DFT (PBEsol) predicts that substitutional cobalt on the platinum site (site 2 of 2) in PdPt$_{3}$Si$_{4}$ in Amm2 (dopant: Co, 8.33%) has a N(E) within ~0.4 eV of E$_{F}$ of 0.144 states/eV per atom.
r²SCAN+D3(BJ) gives a two-dimensional (2D) nanosheet of O1-CoO$_{2}$ (3-layer-thick film) an electron work function of 8.08 eV.
WC predicts that a film, in (001) orientation, of WNbSi$_{4}$ (t ≈ 12 Å, outermost Si atoms replaced with As) has an electron work function of 4.73 eV.
PET-OMAD-S+D3(BJ) (machine-learned potential) gives LaYGeI2 in P2/m an atomic volume of 31.5 Å3/atom.
PBE+D3(BJ) predicts that AuO2 in I41/amd has a N(E) within ~0.2 eV of E$_{F}$ of 0.367 states/eV per atom.
HSE06@PBE gives a (001)-oriented surface of AlTaO$_{4}$ in P2/c (9.8 Å thick film) a calculated direct gap E$_{g}$,dir of 4.867 eV.
DFT (PBEsol) gives the (110) surface of WNi in P4/mmm (9.4 Å film) a N(E) within ~0.2 eV of E$_{F}$ of 0.912 states/eV per atom.
optB88-vdW predicts that a (11$\bar{2}$0)-oriented surface of HfNiSi$_{4}$ in R$\bar{3}$m (7.3 Å thick film) (remark: doubtful: it includes the strain energy of another functional's geometry) has a surface energy of 1.54 J/m².
r²SCAN+D3(BJ) gives a two-dimensional (2D) nanosheet of ZrPtS$_{2}$Se$_{2}$ in Pm (4-layer-thick film) an average distance from each atom to its closest neighbor of 2.477 Å, a distance between the outermost atomic planes of 20.80 Å and an average spacing between neighboring layers of 5.890 Å.
PET-OMat-S (machine-learned potential) gives substitutional tin on the indium site in InGa$_{2}$AlO$_{6}$ in R3 (1 out of 4) an energy of substitution of 0.97 eV.
DFT (PBEsol) predicts that InGaPAs in Pm has a calculated direct gap E$_{g}$,dir of 0.351 eV.
r2SCAN meta-GGA predicts that a (10$\bar{1}$0)-oriented surface of Cu$_{2}$Al$_{3}$ in P$\bar{3}$m1 (14.4 Å thick film) (remark: doubtful: the k-mesh, or the interpolation on it, may be too coarse) has a N(E) within ~0.2 eV of E$_{F}$ of 0.303 states/eV per atom.
r2SCAN meta-GGA gives substitutional copper on the magnesium site in Mg$_{4}$Ag$_{3}$Au in Im$\bar{3}$m (1 out of 16) an a of 6.553 Å, an average bond length at the dopant site (8 nearest neighbors) of 2.763 Å and a per-atom volume change ΔV/V$_{0}$ of -1.340 %.
DFT (PBE) predicts that a (110)-oriented surface of Au in Im$\bar{3}$m (4.6 Å thick film) has a N(E) within ~0.2 eV of E$_{F}$ of 0.314 states/eV per atom.
DFT (PBEsol) gives a (001)-oriented surface of MgNb$_{2}$O$_{5}$ in Cmcm (14.7 Å thick film) an electron work function of 4.36 eV.
DFT (PBE) predicts that a neutral vacancy on the hydrogen sublattice in ordered Sr$_{0.5}$Ba$_{0.5}$H$_{2}$ in P4/mmm (simulation box of 24 atoms) has a calculated max. energy gap near E$_{F}$ of 1.040 eV and a calculated energy of the lowest unoccupied state relative to the highest occupied state of 0.000 eV.
DFT (PBE) predicts that the (11-20) surface of GeSiCSn in R3m (7.5 Å film) has an ionization potential (IP) of 4.48 eV.
optB88-vdW gives substitutional bismuth on the titanium site in a sheet of TiSe$_{2}$ (dopant: Bi, 8.33%) a N(E) within ~0.4 eV of E$_{F}$ of 0.245 states/eV per atom.
HSE06 hybrid DFT gives CaMg$_{3}$O$_{4}$ in Pm$\bar{3}$m a calculated electronic band gap of 5.06 eV.
DFT (PBEsol) gives Cs$_{2}$PtClF$_{5}$ in I4mm a reciprocal of the direction-averaged inverse hole effective mass of 3.515 m0, a modulus of rigidity (Hill average) of 7.09 GPa, a VRH-averaged elastic modulus E of 18.15 GPa, a highest Gamma-point phonon wavenumber of the calculated cell of 560.6 cm⁻¹, an isotropic Poisson ratio (VRH) of 0.280 and a polycrystalline longitudinal elastic wave velocity v$_{l}$ of 2.156 km/s.
r²SCAN+D3(BJ) predicts that a two-dimensional (2D) nanosheet of vulcanite CuTe in Pmmn (1-layer-thick film) has a cleavage energy E$_{cl}$ of 0.42 J/m².
DFT (PBEsol) gives the (010) surface of C54 TiSi2 in Fddd (6.2 Å film) a N(E) within ~0.2 eV of E$_{F}$ of 0.618 states/eV per atom.
DFT (PBE) gives a (010)-oriented surface of ordered Cd$_{0.5}$Zn$_{0.5}$Se in Cm (6.2 Å thick film) an ionization potential (IP) of 5.78 eV.
DFT (PBE) gives CoZnO$_{3}$ in R$\bar{3}$ an a of 4.951 Å and a unit cell dimension c of 13.77 Å.